Fm-3m K2O(111) on Fd-3m Si(100), fit 4 by r2SCAN+rVV10 => work of separation 0.491 J/m², shortest distance across 3.19 Å, interface dipole -2.84 eV
P21/m TaSe3(10-1) on I-42d MgGeAs2(100) by r2SCAN+rVV10 with HSE06 band edges (remark: this method failed a lab check: a barrier's change between two metals on one substrate) => electron barrier 0.789 eV, hole barrier 0.724 eV
Ba3MgTaNbO9 [P3m1, no. 156] by r²SCAN => bulk modulus 144 GPa
tetragonal In (101) on tetragonal Ta5Si3 (101), fit 2 by r2SCAN+rVV10 => work of separation 2.56 J/m², shortest distance across 2.86 Å, contact potential 0.0688 eV
Fm-3m TiN(100) on Pnma TcP3(100) by r2SCAN+rVV10 with HSE06 band edges (remark: this method failed a lab check: a barrier's change between two metals on one substrate) => electron barrier 0.181 eV, hole barrier 0.769 eV
F-43m ZnSe(110) on I41/amd HfSiO4(101) by r2SCAN+rVV10 with HSE06 band edges => valence offset (film less substrate) 2.32 eV, conduction offset (film less substrate) -2.63 eV
Pnma LaBO3(101) on I23 Bi12SiO20(100) by r2SCAN+rVV10 with HSE06 band edges => valence offset (film less substrate) -0.724 eV, conduction offset (film less substrate) 2.64 eV
bilayer of Nb2GeTe4 by r2SCAN+rVV10 => normal stiffness 49.1 GPa/nm, shear stiffness 14.9 GPa/nm, gap between the layers' outermost nuclei 3.41 Å
Bi (01-12)/monolayer SnS junction by r2SCAN+rVV10 => unrelaxed work of separation 0.413 J/m², spacing 3.21 Å, work function of the contact 4.06 eV, change of vacuum level on adding the sheet -0.00299 eV
cubic YP (100) on orthorhombic Sb2Se3 (100) by r2SCAN+rVV10 => shortest distance across 2.88 Å, interface dipole -0.413 eV
tetragonal Ba2SnO4 (001) deposited on cubic CsF (100) by r2SCAN+rVV10 with HSE06 band edges => valence offset (film less substrate) 2.77 eV, conduction offset (film less substrate) -0.158 eV
P63/mmc Nb2AlC(0001) on Ibam SiSe2(110), fit 4 by r2SCAN+rVV10 (remark: this method failed a lab check: work of separation) => work of separation 2.13 J/m²
Ca3Hg [Pnma, no. 62] by r²SCAN => work of adhesion to Al(111) by r2SCAN 1.32 J/m², energy of the interface with Al(111) by r2SCAN 0.25 J/m², wetting ratio with Al(111) by r2SCAN 0.70
Pm-3m SrMg(100) on Fm-3m MgO(100) by r2SCAN+rVV10 with HSE06 band edges (remark: this method failed a lab check: a barrier's change between two metals on one substrate) => electron barrier 2.46 eV, hole barrier 4.23 eV
cubic MgPd (100) on cubic RhSi (100) by r2SCAN+rVV10 => work of separation 2.96 J/m², shortest distance across 2.27 Å, contact potential 0.00254 eV
orthorhombic Sr2Nb2O7 (010) deposited on cubic VFeSb (110) by r2SCAN+rVV10 with HSE06 band edges => valence offset (film less substrate) -3.32 eV, conduction offset (film less substrate) -0.709 eV